| formula | symmetry | case | functional | remark | E_form [eV] |
|---|---|---|---|---|---|
| Sc-Ti-Ni compound Sc2TiNi9 | #123 | neutral nickel-on-titanium antisite defect, 48-atom supercell, elemental reference states | MACE-MPA-0 (machine-learned potential) | - | 2.43 |
| LaRu2GeN | #63 | neutral lanthanum vacancy, 30-atom supercell, elemental reference states | HSE06 | doubtful: it includes the strain energy of another functional's geometry | 4.96 |
| Al3BN2P2 | #156 | neutral boron-on-aluminum antisite defect (site 2 of 3), 32-atom supercell, elemental reference states | PBEsol | - | 3.10 |
| Mg2TiSiN4 | #31 | neutral silicon vacancy, 32-atom supercell, elemental reference states | HSE06 | doubtful: it includes the strain energy of another functional's geometry | 12.07 |
| Cs3PS3 | #160 | neutral cesium vacancy, 28-atom supercell, elemental reference states | r2SCAN | - | 2.43 |
| In3Ga3Al2As8 | R3m | neutral In-on-Ga antisite (site 1 of 3), 64-atom cell, from the pure elements | PBEsol | - | 0.23 |
| Zr-Pt-Cu compound ZrPt6Cu | #123 | neutral platinum-on-zirconium antisite defect, 32-atom supercell, elemental reference states | HSE06 | doubtful: it includes the strain energy of another functional's geometry | 5.26 |
| calcium platinum phosphide CaPtP | #164 | neutral platinum vacancy, 54-atom supercell, elemental reference states | r2SCAN | doubtful | 1.77 |